Computed values

According to PET-MAD-S 1.6 (machine-learned potential), BiLi$_2$Cs (space group No. 59) has a Θ$_D$ (elastic) of 155.6 K. According to PBEsol, Mo$_2$Nb$_2$CN$_3$ (space group No. 10) has a Θ$_D$ (elastic) of 743.2 K.